Simulation summary

Formula & Space group & Method & Calculated band gap [eV] \\
\hline
monoclinic Pb$_5$Bi$_2$S$_8$ & C2/m & G0W0 with spin-orbit coupling & 0.64 \\